Simulation summary

crystal & system & functional & remark & lowest unoccupied energy level of the product slab with respect to vacuum, without any gaseous by-product [eV] \\
\hline
Si(111) covered with adsorbed hydrogen & reaction Si2H6(g) + H* → Si2H5* + H2(g) (exchange with a surface group; the molecule's Si atom gives one of its own H atoms to the leaving group, and takes the surface's) at a surface Si atom, 1.15 nm² supercell & HSE06-D3(BJ)//r²SCAN+rVV10 & its k-points omit Γ, so the gap may be too wide & -3.56 \\